Computed values

Calculations on the Si_{As}–Sn_{Ga} center in gallium(III) arsenide (lowest-energy configuration for each charge state) with HSE06 yield a defect relaxation volume for q = 0 of 9.3 Å3, a rate of change of formation energy with (001) in-plane biaxial tensile strain at charge 0 of -48 meV/%, a dE_f/dε for uniaxial stress ∥ [110] (ε > 0 in tension, q = 0, min. over orientations) of -24 meV/% and a strain sensitivity of the defect formation energy under [110] uniaxial tensile stress, signed maximum over orientations (q = 0) of -23 meV/%.
Calculations on the C_{O}–C_{O} center in HZO (space group Pc, No. 7) (ordered alloy, lowest-energy configuration for each charge state) with r2SCAN (remark: not checked against measurements) yield a defect relaxation volume for q = 0 of 7.3 Å3, a rate of change of formation energy with (001) in-plane biaxial tensile strain at charge 0 of -355 meV/% and a formation energy change per unit tensile strain under [100] uniaxial stress, defect charge 0 of -130 meV/%.
Calculations on the Hf_{Al}–N_{O} center in alpha-aluminium oxide (lowest-energy configuration for each charge state) with DD-r2SCAN (remark: not checked against measurements) yield a relaxation volume ΔV_rel of the +1 charge state, Fermi energy at the valence band edge of 12.3 Å3 and a ΔV_rel (q = +1, EF = EC) of 20.3 Å3.
Calculations on Co_{i} in monoclinic zirconium oxide (space group P21/c, No. 14) (in the lowest-lying minimum on its diffusion path) with PBEsol (remark: a rival form or path lies close; not checked against measurements) yield a relaxation volume ΔV_rel of the +2 charge state, Fermi energy at the valence band edge of 4.8 Å3 and a ΔV_rel (q = +2, EF = EC) of 6.8 Å3.
With DD-r2SCAN, we obtain for the Si_{C}–F_{i} center in 4H-silicon carbide (lowest-energy configuration for each charge state) (remark: not checked against measurements) a relaxation volume ΔV_rel of the +1 charge state, Fermi energy at the valence band edge of 22.4 Å3, a ΔV_rel (q = +1, EF = EC) of 22.8 Å3, a gradient of formation energy against tensile biaxial strain, (001) plane, charge +1, p-type limit (EF at VBM) of -528 meV/%, a strain derivative of the defect formation energy for uniaxial stress along [100] (tensile strain positive), charge state +1, EF at the VBM, minimum over defect orientations of -225 meV/% and a max ∂E_form/∂ε for [100] uniaxial stress, tension positive, maximum taken over orientations, charge state q = +1, εF = VBM of -203 meV/%.
With DD-r2SCAN, we obtain for the S_{O}–F_{i} center in monoclinic hafnium dioxide (space group P21/c, No. 14) (lowest-energy configuration for each charge state) (remark: not checked against measurements) a relaxation volume ΔV_rel of the -1 charge state, Fermi energy at the valence band edge of 9.1 Å3, a ΔV_rel (q = -1, EF = EC) of 7.8 Å3, a gradient of formation energy against tensile biaxial strain, (001) plane, charge -1, p-type limit (EF at VBM) of -224 meV/% and a strain sensitivity of the charged-state formation energy at the VBM, q = -1, uniaxial tensile stress along [100], signed per unit tensile strain of -61 meV/%.
Calculations on Ni migration by the vacancy mechanism in Ni2Si (space group Pnma) (self-diffusion, axes b < a < c) with r2SCAN yield a ΔV_rel (ground state) of -4.5 Å3 and a transition-state relaxation volume of -1.6 Å3.
Calculations on the C_{O}–Mo_{In} center in c-indium sesquioxide (lowest-energy configuration for each charge state) with HSE06 (remark: an unsure charge correction; not checked against measurements) yield a relaxation volume ΔV_rel of the +3 charge state, Fermi energy at the valence band edge of 5.2 Å3 and a ΔV_rel (q = +3, EF = EC) of 23.0 Å3.
With r2SCAN, we obtain for the Be_{Al}–Si_{Al} center in aluminum arsenide (lowest-energy configuration for each charge state) (remark: not checked against measurements) a defect relaxation volume for q = 0 of -15.4 Å3, a min. slope of formation energy vs. (001) biaxial tensile strain across orientational variants of the defect, charge 0 of 76 meV/%, a max. slope of formation energy vs. (001) biaxial tensile strain across orientational variants of the defect, charge 0 of 78 meV/%, a dE_f/dε for uniaxial stress ∥ [110] (ε > 0 in tension, q = 0, min. over orientations) of 37 meV/% and a strain sensitivity of the defect formation energy under [110] uniaxial tensile stress, signed maximum over orientations (q = 0) of 38 meV/%.
Calculations on the Fe_{Ga}–Sn_{Ga} center in gallium(III) nitride (lowest-energy configuration for each charge state) with DD-r2SCAN (remark: not checked against measurements) yield a relaxation volume ΔV_rel of the +1 charge state, Fermi energy at the valence band edge of 7.8 Å3, a ΔV_rel (q = +1, EF = EC) of 13.8 Å3, a gradient of formation energy against tensile biaxial strain, (001) plane, charge +1, p-type limit (EF at VBM) of -193 meV/%, a strain derivative of the defect formation energy for uniaxial stress along [100] (tensile strain positive), charge state +1, EF at the VBM, minimum over defect orientations of -65 meV/% and a max ∂E_form/∂ε for [100] uniaxial stress, tension positive, maximum taken over orientations, charge state q = +1, εF = VBM of -64 meV/%.
With HSE06, we obtain for Pd_{C} in cubic diamond (carbon) (lowest-energy configuration for each charge state) a relaxation volume ΔV_rel of the +1 charge state, Fermi energy at the valence band edge of 12.0 Å3, a ΔV_rel (q = +1, EF = EC) of 12.8 Å3, a gradient of formation energy against tensile biaxial strain, (001) plane, charge +1, p-type limit (EF at VBM) of -618 meV/%, a strain derivative of the defect formation energy for uniaxial stress along [110] (tensile strain positive), charge state +1, EF at the VBM, minimum over defect orientations of -356 meV/% and a max ∂E_form/∂ε for [110] uniaxial stress, tension positive, maximum taken over orientations, charge state q = +1, εF = VBM of -256 meV/%.
Calculations on Re_{Si} in zinc-blende SiGe (space group F-43m, No. 216) (ordered alloy, lowest-energy configuration for each charge state) with r2SCAN (remark: not checked against measurements) yield a relaxation volume ΔV_rel of the -1 charge state, Fermi energy at the valence band edge of 2.6 Å3, a ΔV_rel (q = -1, EF = EC) of 5.4 Å3, a gradient of formation energy against tensile biaxial strain, (001) plane, charge -1, p-type limit (EF at VBM) of -18 meV/% and a strain sensitivity of the charged-state formation energy at the VBM, q = -1, uniaxial tensile stress along [110], signed per unit tensile strain of -9 meV/%.
Calculations on the N_{O}–N_{O} center in cuprite dicopper oxide (lowest-energy configuration for each charge state) with r2SCAN (remark: not checked against measurements) yield a relaxation volume ΔV_rel of the -1 charge state, Fermi energy at the valence band edge of -2.9 Å3 and a ΔV_rel (q = -1, EF = EC) of -5.8 Å3.
Calculations on the C_{P}–C_{P} center in indium(III) phosphide (lowest-energy configuration for each charge state) with DD-r2SCAN yield a relaxation volume ΔV_rel of the +2 charge state, Fermi energy at the valence band edge of -4.7 Å3, a ΔV_rel (q = +2, EF = EC) of 23.4 Å3, a gradient of formation energy against tensile biaxial strain, (001) plane, charge +2, p-type limit (EF at VBM) of 19 meV/%, a strain derivative of the defect formation energy for uniaxial stress along [110] (tensile strain positive), charge state +2, EF at the VBM, minimum over defect orientations of -5 meV/% and a max ∂E_form/∂ε for [110] uniaxial stress, tension positive, maximum taken over orientations, charge state q = +2, εF = VBM of 24 meV/%.
With DD-r2SCAN, we obtain for Fe on Ga's site next to Ge on Ga's site in β-Ga2O3 (space group C2/m) (in its lowest form at each charge) (remark: the pair may not be bound; not checked against measurements) a relaxation volume ΔV_rel of the +2 charge state, Fermi energy at the valence band edge of -1.3 Å3 and a ΔV_rel (q = +2, EF = EC) of 13.1 Å3.
Calculations on Al_{i} in magnesia (in the lowest-lying minimum on its diffusion path) with r2SCAN (remark: not checked against measurements) yield a relaxation volume ΔV_rel of the +1 charge state, Fermi energy at the valence band edge of 29.2 Å3 and a ΔV_rel (q = +1, EF = EC) of 39.0 Å3.